Simulation summary

At the r2SCAN meta-GGA level, B2Se3 (space group R32) shows a volume per atom of 32.4 Å³/atom.

According to r2SCAN+rVV10, a neutral S vacancy in CaMgMo6S8 (space group P1) (S-rich) has a formation energy E_f of 3.57 eV.

According to HSE06 hybrid DFT, Mg2RhSnSbO8 (space group C2) has a total magnetic moment per atom of 0.00 Bohr magnetons per atom.

In the lab, Ni (fcc, Fm-3m) shows an ordered moment of 0.6 μB (for Ni, 0 K, neutron diffraction) and a saturation magnetisation of 0.641 T (0 K, bulk). According to r2SCAN meta-GGA, Ni (space group P6_3/mmc) has a max. atomic moment of 0.82 μB, a magnetic polarization J of 0.81 T, an absolute spin polarisation at the Fermi level of 78 % and a ferromagnetic stabilization energy relative to the lowest competing magnetic order of 57 meV per magnetic atom.

At the r2SCAN+rVV10 level, CsAgBr2 (space group Cmcm) shows a density of 5.03 g/cc, an E_hull (compound itself excluded from the hull) of -6 meV atom⁻¹ and an atomisation energy per atom of 2.98 eV/atom.

At the r2SCAN meta-GGA level, the point defect V(Nb)^× in hafnium niobium germanide Hf12Nb37Ge23 (space group Pm) (Nb-rich) shows a formation energy E_f of 0.41 eV.

According to r2SCAN+rVV10, MgZr4Ni4Cu2Pb4Sn (space group I-4) has an E_form of -0.34 eV/atom.

According to r2SCAN+rVV10, Li3IrPd4Cd4In4 (space group P4/mmm) has a total magnetic moment per atom of 0.00 Bohr magnetons per atom.

At the r2SCAN meta-GGA level, the lanthanum rhodium phosphide LaRh2P2 (space group P4/nmm) shows a computed band-gap energy of 0.00 eV.

According to r2SCAN+rVV10, Al2TaSbO8 (space group Imm2) has a bulk elastic modulus of 234 GPa.

As measured, InPO4 (orthorhombic, Cmcm) has a band gap of 4.5 eV. According to HSE06 hybrid DFT, InPO4 (space group I4_1/amd) has a computed band-gap energy of 5.25 eV.

According to HSE06 hybrid DFT, the lithium zinc gallium oxide LiZn2GaO4 (space group Pmn2_1) has a computed minimum direct energy gap of 3.73 eV.

At the r2SCAN meta-GGA level, the magnesium zinc sulfide Mg3ZnS4 (space group I-42m) shows a hole self-trapping energy of 0.01 eV and a STH level depth of 0.66 eV.

According to r2SCAN meta-GGA, TiAl (space group C2/m) has a volume per atom of 16.1 Å³/atom.

According to r2SCAN meta-GGA, a (111) slab of HfZn intermetallic (space group Pm-3m) has a γ_surf of 2.10 J m-2.

According to r2SCAN+rVV10, LiBaMgGaSiN4 (space group I-4) has a volume per atom of 12.5 Å³/atom.

According to r2SCAN+rVV10, Ga2AsTe (space group P-3m1) has a total magnetic moment per atom of 0.00 Bohr magnetons per atom.

When FeAl2O4 (spinel, Fd-3m) is measured, the shear modulus is 83.95 GPa (298 K, Hill average from single-crystal constants, ultrasonic pulse). According to r2SCAN+U, the iron aluminum oxide FeAl2O4 (space group I4_1/amd) has a shear modulus of 86 GPa and a tensile modulus of 226 GPa.

At the r2SCAN meta-GGA level, tetragonal TlS (space group I4/mcm) shows a r2SCAN electronic dielectric constant of 8.54.

According to r2SCAN+rVV10, defect chalcopyrite CdIn2Se4 (space group I-4) has a volume per atom of 28.6 Å³/atom.

At the r2SCAN meta-GGA level, YBiSc2(BO3)4 (space group R-3) shows a shear modulus of 67 GPa and a tensile modulus of 176 GPa.

According to r2SCAN+rVV10, the magnesium antimonide Mg20Sb13 (space group P-1) has a computed minimum direct energy gap of 0.88 eV.

At the HSE06 hybrid DFT level, HgIn2SnP4 (space group I-42m) shows a computed band-gap energy of 0.90 eV.

According to r2SCAN+rVV10, the gold chromium sulfide AuCrS2 (space group R-3m) has a density of 6.86 g/cc, an E_hull (compound itself excluded from the hull) of -60 meV atom⁻¹ and an atomisation energy per atom of 4.17 eV/atom.